Simulation summary

formula; system; method; average Ru–O bond distance for coordinated phosphoryl groups [Å]; average Ru–OH₂ bond length [Å]; hydrogen-bond number N_HB (donor: solute, acceptor: outer waters); no. of H-bonds accepted from outer H₂O
[Ru(H2PO4)3(H2O)3](aq); "octahedral, doublet, ligand bound by 3 phosphoryl O, protonated at phosphoryl O ×6; ligand, in any protonation state: phosphate"; B3LYP-D4/C-PCM with 12 explicit outer waters; 2.036; 2.082; 6; 7